Crystal & Space group & Theory & Undoped electrical conductivity over relaxation time along the c axis at room temperature [×10¹⁸ per Ω m s] & Undoped electrical conductivity over relaxation time along the c axis at 600 K [×10¹⁸ per Ω m s] & Undoped electrical conductivity over relaxation time along the c axis at 900 K [×10¹⁸ per Ω m s] \\
\hline
trigonal Bi$_4$GeTe$_7$ & No. 164 & HSE06 + SOC & 0.033 & 0.31 & 0.91 \\